PBEsol gives Zr_{Hf} (site 1 of 3) in Hf3TiC2N2 (R3m) (Zr doping level: 16.7%) a lattice constant a of 3.183 Å, a lattice constant c of 31.00 Å, a mean distance from the doped site to its 6 nearest neighbours of 2.282 Å and a change in volume per atom of 0.520 %.
PBEsol gives tetragonal WSi2 (I4/mmm) a lattice constant a of 3.204 Å and a lattice constant c of 7.819 Å. Experiment gives it a = 3.212, c = 7.835 Å (MoSi2 type).
PBEsol predicts that Ge3C (P3m1) has a lattice constant a of 3.588 Å and a lattice constant c of 6.129 Å.
PBE gives palladium diarsenide (PdAs2) (Pa-3) a lattice constant a of 6.075 Å. As measured, it has a = 5.97 Å (C2 (pyrite type)).